DFT results

compound & space group & system & method & remark & result \\
\hline
CaScCu2Ga2 & P-3m1, no. 164 & - & HSE06 hybrid DFT & - & electronic DOS in a window of about ±0.2 eV centered on the Fermi energy 0.330 states/eV per atom \\
HfGa2-type TiAl2 & - & (001) surface plane, d_slab = 12.1 Å & r2SCAN meta-GGA & - & electronic DOS in a window of about ±0.2 eV centered on the Fermi energy 0.457 states/eV per atom \\
Hf2Zr2CN & Cmmm, no. 65 & (100) surface plane, d_slab = 3.8 Å & HSE06 hybrid DFT & - & electronic DOS in a window of about ±0.2 eV centered on the Fermi energy 0.733 states/eV per atom \\
Ti2Pt2In & P4/mbm, no. 127 & - & HSEsol & - & electronic DOS in a window of about ±0.2 eV centered on the Fermi energy 0.367 states/eV per atom \\
NaCl-type GdBi & - & (001) surface plane, d_slab = 12.6 Å & HSE06 hybrid DFT & doubtful & electronic DOS in a window of about ±0.2 eV centered on the Fermi energy 0.079 states/eV per atom; degree of spin polarisation around EF 50.33 % \\
Pt2Ni5Ga2 & C2/m, no. 12 & - & DFT (PBEsol) & - & electronic DOS in a window of about ±0.2 eV centered on the Fermi energy 1.137 states/eV per atom; polycrystalline shear modulus in the Voigt-Reuss-Hill approximation 60.15 GPa; Young's modulus E in the Hill approximation 165.3 GPa; ν (Hill average) 0.374; longitudinal wave velocity of the polycrystalline aggregate 4.888 km s⁻¹; speed of sound (shear waves, polycrystal) 2.192 km s⁻¹ \\
alpha-CV2 & - & (110) surface plane, d_slab = 10.6 Å & TASK & - & electronic DOS in a window of about ±0.2 eV centered on the Fermi energy 0.621 states/eV per atom \\
Mo5Pt4 & I4/mmm, no. 139 & (110) surface plane, d_slab = 17.7 Å & HISS & - & electronic DOS in a window of about ±0.2 eV centered on the Fermi energy 0.650 states/eV per atom \\